Simulation summary

Formula  Symmetry  Method  Calculated band gap [eV]
tetragonal Ag2CdSnTe4  I-4  HSE  0.8